Simulation summary

Crystal & Space group & Case & Functional & Result & expt. \\
\hline
copper manganese telluride Cu2MnTe2 & F-43m & - & r²SCAN & mass density 6.66 g cm⁻³; energy above the convex hull of competing phases 39 meV atom⁻¹; cohesion energy 3.36 eV/atom & - \\
Hf-Nb-Sn compound HfNbSn & Cmce & - & r²SCAN & mass density 10.34 g cm⁻³; energy above the convex hull of competing phases -3 meV atom⁻¹; cohesion energy 5.70 eV/atom; Fermi-level density of states 0.43 per eV per atom & - \\
lithium indium sulfide LiInS2 & P3m1 & - & r²SCAN & mass density 3.76 g cm⁻³; energy above the convex hull of competing phases 54 meV atom⁻¹; cohesion energy 3.54 eV/atom & LiInS2 (orthorhombic, Pna21): density 3.54 g/cm³ \\
barium cobalt niobium oxide Ba8CoNb7O28 & Cm & - & r²SCAN & mass density 4.24 g cm⁻³; energy above the convex hull of competing phases 134 meV atom⁻¹; cohesion energy 6.20 eV/atom & - \\
Ta-Nb-Mo compound Ta6Nb3Mo & P2_1/m & - & r²SCAN & mass density 13.65 g cm⁻³; energy above the convex hull of competing phases 18 meV atom⁻¹; cohesion energy 7.30 eV/atom; Fermi-level density of states 1.15 per eV per atom & - \\
Ba8SrAg6 & R-3 & - & r²SCAN & mass density 4.95 g cm⁻³; energy above the convex hull of competing phases 3 meV atom⁻¹; cohesion energy 2.57 eV/atom; Fermi-level density of states 0.84 per eV per atom & - \\
Bi2SbTe3 & P-3m1 & - & r²SCAN & mass density 7.19 g cm⁻³; energy above the convex hull of competing phases 11 meV atom⁻¹; cohesion energy 2.54 eV/atom; Fermi-level density of states 0.02 per eV per atom & - \\
calcium titanium tin oxide Ca7Ti8SnO24 & Cm & no spin & HSE06 & mass density 4.28 g cm⁻³ & - \\
platinum rhodium selenide Pt3Rh2Se10 & C2/m & - & r2SCAN+rVV10 & mass density 8.74 g cm⁻³; energy above the convex hull of competing phases 11 meV atom⁻¹; cohesion energy 4.27 eV/atom; Fermi-level density of states 0.23 per eV per atom & - \\
Fe-Ni-Pt compound Fe3Ni3Pt2 & Pmmm & - & r²SCAN & mass density 12.23 g cm⁻³; energy above the convex hull of competing phases -1 meV atom⁻¹; cohesion energy 5.16 eV/atom; Fermi-level density of states 0.46 per eV per atom & - \\
scandium titanium nitride ScTi2N & Cmmm & - & GGA-PBEsol & mass density 4.37 g cm⁻³; energy above the convex hull of competing phases 78 meV atom⁻¹; Fermi-level density of states 0.90 per eV per atom & - \\
silver beryllium tin telluride Ag2BeSnTe4 & I-4 & - & r2SCAN+rVV10 & mass density 5.95 g cm⁻³; energy above the convex hull of competing phases 23 meV atom⁻¹; cohesion energy 3.18 eV/atom & - \\
PtS & P42/m & - & r²SCAN & mass density 10.96 g cm⁻³; energy above the convex hull of competing phases 36 meV atom⁻¹; cohesion energy 4.83 eV/atom & PtS (P42/mmc): cohesive energy 921 kJ/mol (heats of formation); PtS (cooperite, P42/mmc): density 10.26 g/cm³ \\
Mn2FeAl3 & P4/mmm & - & r²SCAN & mass density 5.15 g cm⁻³; energy above the convex hull of competing phases 17 meV atom⁻¹; cohesion energy 3.93 eV/atom; Fermi-level density of states 0.48 per eV per atom & - \\
Ag2HgGeTeS3 & Cm & - & r²SCAN & mass density 5.92 g cm⁻³; energy above the convex hull of competing phases 37 meV atom⁻¹; cohesion energy 2.87 eV/atom & - \\
Li3PS4 & Pmn2_1 & - & r2SCAN+rVV10 & mass density 1.93 g cm⁻³; energy above the convex hull of competing phases -16 meV atom⁻¹; cohesion energy 3.67 eV/atom & - \\